DFT results

transition-state theory on optB88-vdW//r2SCAN+rVV10 run on amorphous HfO2 with 6.7 OH per nm², reaction O-H* + Hf(NMe2)4 → O-Hf(NMe2)3* + HNMe2 (Hf(NMe2)4 = tetrakis(dimethylamido)hafnium) at a full inhibitor layer of (dimethylamino)dimethyl(3,3,3-trifluoropropyl)silane (bound by SiMe2(C2H4CF3)(NMe2) + H* → SiC5H10F3* + C2H7N; 1.7 per nm²), 1.19 nm² cell, gas at 10 Pa (remark: not checked against measurements; a surface atom is drawn up, over an unknown barrier; from a constrained structure, not a true saddle; one patch of a glass that a learned potential made; the top may be a constrained point on the way into the layer; with estimated vibrations) finished: Arrhenius activation energy of the reaction from the adsorbed state (250 °C) = 0.92 eV, log10 of the rate constant of the reaction from the adsorbed state in s⁻¹ (250 °C) = 0.4, log10 of the reverse rate constant in s⁻¹ (250 °C) = 7.2, log10 of the reaction probability per collision (250 °C) = -9.7
r2SCAN+rVV10 run on NH2-functionalized α-cristobalite SiO2(101) (4.9 groups nm⁻²), reaction N-H* + Hf(MeCp)2Me(OMe) → N-Hf(MeCp)2Me* + MeOH (Hf(MeCp)2Me(OMe) = methoxo(methyl)bis(methylcyclopentadienyl)hafnium), in-plane cell area 1.63 nm² (remark: not checked against measurements; the slab has a lower form; the surface is metastable, as it has a lower form) finished: reaction energy (from the separated reactants to the separated products) = 0.22 eV
transition-state theory on r2SCAN+rVV10 run on pristine TiN(100), (cyclopentadienyl)tris(dimethylamido)zirconium adsorbed on a full inhibitor layer of butanethiol (bound by BuSH → C4H9S* + ½ H2; 5.6 per nm²), lateral cell area 1.78 nm², under 10 Pa of gas (remark: not checked against measurements; the reference layer relaxed to a lower form; with estimated vibrations) finished: log10 of the equilibrium fractional coverage by the intact molecule, ignoring reactions (250 °C) = -10.6
transition-state theory on optB88-vdW//r2SCAN+rVV10 run on bare W(110), reaction Mo(cht)(CO)3 → Mo(cht)(CO)2* + CO* (Mo(cht)(CO)3 = tricarbonyl(cycloheptatriene)molybdenum) at a full inhibitor layer of pyridine (bound by pyridine → C5H4N* + ½ H2; 4.7 per nm²), 1.48 nm² cell, gas at 10 Pa (remark: not checked against measurements; a higher saddle may lie on the way; the inhibitors move aside, over an unknown barrier; with estimated vibrations) finished: log10 of the net rate per site in s⁻¹, ignoring competing reactions (150 °C) = -31.8, log10 of the net rate per site in s⁻¹, ignoring competing reactions (250 °C) = -26.5, log10 of the net rate per site in s⁻¹, ignoring competing reactions (350 °C) = -23.0
transition-state theory on rev-vdW-DF2//r2SCAN+rVV10 run on Ru(10-10) (clean surface), reaction HfCl4 → HfCl3* + Cl* at a full inhibitor layer of aniline (bound by aniline → C6H6N* + ½ H2; 3.3 per nm²), less one molecule per cell,, lateral cell area 0.92 nm², under 10 Pa of gas (remark: not checked against measurements; its electronic state is in doubt; r2SCAN+rVV10's magnetism here may be an artefact; with estimated vibrations) finished: Arrhenius activation energy of the reaction from the adsorbed state (250 °C) = 0.46 eV, log10 of the rate constant of the reaction from the adsorbed state in s⁻¹ (250 °C) = 8.7, log10 of the reverse rate constant in s⁻¹ (250 °C) = 4.6, log10 of the forward rate per site in s⁻¹, ignoring the reverse reaction (250 °C) = 4.1